Computed values

r²SCAN gives a-SiO2/largely crystalline HfO2 with a dipole layer of mixed oxide, 75% Gd plus 25% Ra (remark: a learned potential made the glass) a threshold shift of -0.665 V, an added thickness of 2.961 Å and an energy per cation from its crystalline oxide of -0.449 eV.
r²SCAN predicts that a-SiO2/largely crystalline HfO2 with a dipole layer of mixed oxide, 75% Sr plus 25% Ho (remark: a learned potential made the glass) has a threshold shift of -0.954 V, an added thickness of 2.473 Å and an energy per cation from its crystalline oxide of -0.839 eV.
r²SCAN predicts that amorphous SiO2/largely crystalline HfO2 with a layer of Ra oxide at 3.6×10¹⁴ cations/cm² (remark: a learned potential made the glass; this method failed its lab check) has a threshold shift of -0.875 V, an added thickness of 1.888 Å and an energy per cation from its crystalline oxide of -1.908 eV.
r²SCAN gives a-SiO2/largely crystalline HfO2 with a dipole layer of mixed oxide, 75% Ta plus 25% Be (remark: a learned potential made the glass) a threshold shift of -0.051 V, an added thickness of 2.752 Å and an energy per cation from its crystalline oxide of 0.274 eV.
r²SCAN gives amorphous SiO2/largely crystalline HfO2 with an oxide layer of Ge, at 3.6×10¹⁴ cations/cm² (remark: a learned potential made the glass; this method failed its lab check) a threshold shift of 0.013 V, an added thickness of 1.422 Å and an energy per cation from its crystalline oxide of 0.408 eV.
r²SCAN predicts that amorphous SiO2/largely crystalline HfO2 with a layer of Ti oxide at 3.6×10¹⁴ cations/cm² (remark: a learned potential made the glass; this method failed its lab check) has a threshold shift of -0.083 V, an added thickness of 1.296 Å and an energy per cation from its crystalline oxide of 0.140 eV.
r²SCAN predicts that a-SiO2/largely crystalline HfO2 with a dipole layer of mixed oxide, 50% Sm plus 50% Te (remark: a learned potential made the glass) has a threshold shift of -0.492 V, an added thickness of 3.270 Å and an energy per cation from its crystalline oxide of -0.341 eV.
r²SCAN predicts that a-SiO2/largely crystalline HfO2 with a dipole layer of mixed oxide, 75% Ca plus 25% W (remark: a learned potential made the glass) has a threshold shift of -0.670 V, an added thickness of 2.615 Å and an energy per cation from its crystalline oxide of -0.576 eV.